Simulation summary

Cu4 In3 Sn1 [Pmm2], +2% uniaxial deformation along [100] by PBE => density of states within about 0.2 eV of the Fermi level 0.346 states/eV per atom, energy relative to the unstrained cell 1.036 meV/atom, uniaxial stress, positive in tension 0.770 GPa